Simulation summary

GFN1-xTB (tight binding) predicts that ordered Si₁.₅Ge₀.₅C (I4̄m2) ((100) in-plane biaxial strain of +3%, no out-of-plane cell relaxation) has a DOS near EF (about ±0.2 eV) of 0.080 states/eV per atom.

DFT-PBEsol predicts that the Sr-Al compound SrAl₂ (P4/nmm) has a DOS near EF (about ±0.2 eV) of 0.286 states/eV per atom, a polarization-averaged intraband plasma energy of 2.254 eV, a basal-plane Drude plasma energy ħω_p of 2.598 eV, a ρ0λ averaged over transport directions of 45.64 10⁻¹⁶ Ω m² and an in-plane ρ0 × λ (⊥ c) of 38.02 10⁻¹⁶ Ω m².

HISS gives AgCu5 (P4/mmm) (at 10 GPa) a DOS near EF (about ±0.2 eV) of 0.209 states/eV per atom.

DFT-PBEsol predicts that HfNbFe (Imma) (on the lattice of TaNbFe) has a DOS near EF (about ±0.2 eV) of 0.833 states/eV per atom.

DFT-r2SCAN predicts that titanium tantalum germanide (Ti₂TaGe₆) (C222) has a DOS near EF (about ±0.2 eV) of 0.319 states/eV per atom.

TPSS predicts that the Pt-Ag compound Pt₅Ag (P4/mmm) has a DOS near EF (about ±0.2 eV) of 1.414 states/eV per atom.

AM05 gives Hf3TaO (Pm-3m) (+4.5% uniaxial strain along [110]) a DOS near EF (about ±0.2 eV) of 0.599 states/eV per atom, an energy difference ΔE with respect to the unstrained lattice of 21.41 meV atom⁻¹ and a tension-positive uniaxial stress of 8.739 GPa.

SCAN+rVV10 predicts that the V-Mo compound VMo₂ (I4/mmm) has a DOS near EF (about ±0.2 eV) of 0.489 states/eV per atom and a Fermi-surface average of vF of 7.133 10⁵ m/s.